formula, space group, functional, "κl,avg (300 K) [W/mK]", κph(300 K) perpendicular to the c axis [W/mK], κph ∥ c at 300 K [W/mK], "κl,avg (300 K, no isotope scattering) [W/mK]"
Ba7SrO8, P-6m2, PET-OMAD-S (machine-learned potential), 2.221, 1.962, 2.741, 2.224